Within r2SCAN, InAl3As2Sb2 (R3m) (-3% isotropic strain within the (0001) plane) is found to have a minimum optical phonon frequency ω_min at the Γ point (imaginary modes negative) of 40.96 1/cm.